DFT results

Q: What does DFT-PBEsol give for ordered Ga0.75Al0.25P (space group P3m1) (remark: without LO-TO splitting)?
A: The highest zone-center phonon frequency is 443 cm⁻¹.

Q: What does DFT-r2SCAN give for In4Sb3P (space group P-43m) (+1.5% uniaxial strain along [110]) (remark: without LO-TO splitting)?
A: The highest zone-center phonon frequency is 275 cm⁻¹.

Q: What does DFT-PBE give for LiGaAsCl (space group I2_12_12_1) (+2% (010) biaxial strain, out-of-plane dimension fixed) (remark: without LO-TO splitting)?
A: The highest zone-center phonon frequency is 310 cm⁻¹.

Task: estimate the Stillinger-Weber (force field) result for ordered Hg0.5Cd0.5Se (space group P3m1) (remark: without LO-TO splitting).
Answer: highest zone-center phonon frequency 249 cm⁻¹